When CrF6Mn [R-3] (in the CdCrF6 lattice) is calculated with r²SCAN-L, the net magnetic moment μ is 0.88 μ_B/atom.
We ran MACE-MPA-0 (machine-learned potential) on AlGeNi [F-43m] and found that its K0 is 118 GPa.
We ran BEEF-vdW on Co2GaLa [P6_3/mmc] (in the LaPd2Ga lattice) and found that its net magnetic moment μ is 0.36 μ_B/atom.
We ran rev-vdW-DF2 on F2GeO6P2 [P-3] (in the SnP2O6F2 lattice) and found that its conduction-band effective mass is 0.86 m₀.
When Al2C2MoV3 [P3m1] is calculated with PBEsol, the cell volume per atom is 12.1 Å^3/atom.
When MnPd2Al4 [R-3m] is calculated with LDA, the net magnetic moment μ is 0.24 μ_B/atom.
When Cu2SbSn [Cmmm] is calculated with r2SCAN, the cell volume per atom is 18.8 Å^3/atom.
We ran vdW-DF on Mg3ZnS2Se2 [P3m1] and found that its cell volume per atom is 25.2 Å^3/atom.
When AgCsO2 [Pmmm] is calculated with RPA@r²SCAN, the enthalpy of formation is -0.67 eV/atom.
We ran PBEsol on AgCsO [I4/mmm] (in the CsAuO lattice) and found that its elastic tensor component C33 is 46.75 GPa, its elastic tensor component C44 is 5.31 GPa, its isotropic Poisson ratio (VRH) is 0.337, its longitudinal sound speed in the polycrystalline material is 2.608 km s⁻¹, its transverse acoustic velocity vT in polycrystalline form is 1.294 km s⁻¹ and its Debye temperature ΘD from the average sound velocity is 145.8 K.
We ran HSEsol on NaO6Sn2Y [P4/mmm] and found that its calculated direct gap Eg,dir is 4.115 eV.
We ran HISS on Ga4AlInN6 [Cmmm] (+1.6% uniaxial strain along [001]) and found that its calculated band gap is 2.09 eV.
When La2NiSb [Pnma] is calculated with HSEsol, the calculated band gap is 0.00 eV.
When Mg3SeSnTe3 [R3m] is calculated with HISS, the calculated band gap is 0.81 eV.
When I4RbTl3 [Cmmm] is calculated with PBEsol, the Hill shear modulus is 6.48 GPa, the VRH-averaged elastic modulus E is 17.13 GPa, the isotropic Poisson ratio (VRH) is 0.322, the longitudinal sound speed in the polycrystalline material is 2.051 km s⁻¹ and the transverse acoustic velocity vT in polycrystalline form is 1.050 km s⁻¹.
We ran HSE06 on In2Ga2BAs5 [Cm] (+2% uniaxial strain along [100], other dimensions held) and found that its calculated direct gap Eg,dir is 0.718 eV, its strain energy per atom is 4.179 meV atom⁻¹ and its σ_uniaxial (tensile > 0) is 2.896 GPa.
We ran PBEsol on Ag2Au8GaIn [P2/m] and found that its mass per unit volume is 15.97 g/cm3 and its average distance from each atom to its closest neighbor is 2.817 Å.
When CrFePt6 [P4/mmm] (-1.6% equibiaxial strain in (110)) is calculated with PBEsol, the net magnetic moment μ is 0.89 μ_B/atom.
When PS3Sn [R-3] is calculated with rev-vdW-DF2, the mh* (harmonic average over directions) is 0.706 m₀.
When Co5P5Ta4 [I-4] (at 4 GPa) is calculated with PBEsol (remark: doubtful), the conduction-band effective mass is 1.72 m₀.
We ran HSE06 on CuLa2N3 [Immm] (-1.2% equibiaxial strain in (100)) and found that its density of states within about 0.2 eV of the Fermi energy is 0.244 states/eV per atom, its max. atomic spin moment ms is 0.091 μ_B and its avg. in-plane stress (+ = tension) is -4.001 GPa.
When rhombohedral graphite (C) [R-3m] ([11-20] axis strained uniaxially by -1.5%) is calculated with optB88-vdW, the calculated band gap is 0.00 eV. In the lab, unstrained C (diamond, Fd-3m) shows a band gap of 5.4 eV (298 K).
We ran rVV10 on ZrTeHI [R3m] and found that its cell volume per atom is 23.5 Å^3/atom.
When Hf2RuTi [P4/mmm] (-1.5% equibiaxial strain in (001)) is calculated with rVV10, the density of states within about 0.2 eV of the Fermi energy is 1.210 states/eV per atom and the average Fermi velocity is 2.975 10⁵ m/s.